Within optB88-vdW//rev-vdW-DF2, Mo(C6H6) adsorbed on Mo(110) precovered with 8.0 O per nm² (1.12 nm² cell) (remark: the same calculation in rev-vdW-DF2 missed its lab check on clean surfaces; it binds differently on the clean surface) is found to have a change in adsorption energy from the clean surface (positive if weaker) of 0.66 eV. H2 adsorbed on Ru(0001) precovered with 7.9 H per nm² (1.02 nm² cell) was studied in optB88-vdW//rev-vdW-DF2 (remark: the same calculation in rev-vdW-DF2 missed its lab check on clean surfaces; it may split as it lands), where its change in adsorption energy from the clean surface (positive if weaker) equals -0.01 eV. SiH2Cl adsorbed on Si-terminated tetragonal MoSi2(112) precovered with 4.0 N(CH3)2 per nm² (1.24 nm² cell) was studied in RPBE//rev-vdW-DF2 (remark: the same calculation in rev-vdW-DF2 missed its lab check on clean surfaces; an adsorbed state may be short-lived), where its change in adsorption energy from the clean surface (positive if weaker) equals 1.00 eV. CuCl adsorbed on the CH₃CH(CH₂)CH₃-precovered Al-terminated θ-CuAl₂(001) surface (3.4 CH₃CH(CH₂)CH₃/nm²) (1.46 nm² cell) was studied in rev-vdW-DF2 (remark: this method missed its lab check on clean surfaces; the surface itself rearranges; an adsorbed state may be short-lived), where its change in adsorption energy from the clean surface (positive if weaker) equals 0.05 eV. Within rev-vdW-DF2, Ni(iPr-amd)2 adsorbed on Al/Ni-terminated NiAl(110) precovered with 2.4 CH3 per nm² (1.64 nm² cell, iPr-amd: N,N'-diisopropylacetamidinate) (remark: this method missed its lab check on clean surfaces; it binds differently on the clean surface) is found to have a change in adsorption energy from the clean surface (positive if weaker) of 0.61 eV. Within RPBE//rev-vdW-DF2, H₂* on O-precovered Rh(111), 11.9 O nm⁻² (1.01 nm² cell) (remark: the same calculation in rev-vdW-DF2 missed its lab check on clean surfaces; it may split as it lands) is found to have a change in adsorption energy from the clean surface (positive if weaker) of 0.34 eV. Within RPBE//rev-vdW-DF2, CH2 adsorbed on Ir(111) precovered with 7.8 CH per nm² (1.03 nm² cell) (remark: the same calculation in rev-vdW-DF2 missed its lab check on clean surfaces; an adsorbed state may be short-lived) is found to have a change in adsorption energy from the clean surface (positive if weaker) of 0.37 eV. Within rev-vdW-DF2, TiCl4 adsorbed on Si-terminated C54-TiSi2(111) precovered with 10.3 Cl per nm² (1.36 nm² cell) (remark: this method missed its lab check on clean surfaces; the surface itself rearranges; the layer rearranges into a lower form than its reference; it may split as it lands; may include a further rebuilding of the surface; it binds differently on the clean surface) is found to have a change in adsorption energy from the clean surface (positive if weaker) of 0.33 eV. SiH₃ adsorbed on a NiSi(111) surface terminated by nickel and silicon and already carrying 1.9 cyclopentadienyl ligands per square nanometer (1.54 nm² cell) was studied in RPBE//rev-vdW-DF2 (remark: the same calculation in rev-vdW-DF2 missed its lab check on clean surfaces; the clean surface's cell may differ in width), where its change in adsorption energy from the clean surface (positive if weaker) equals -0.02 eV. acac adsorbed on Si-terminated CoSi2(111) precovered with 4.0 Si per nm² (1.49 nm² cell, acac: acetylacetonate) was studied in rev-vdW-DF2 (remark: this method missed its lab check on clean surfaces; the surface itself rearranges; the clean surface's cell may differ in width), where its change in adsorption energy from the clean surface (positive if weaker) equals -0.36 eV.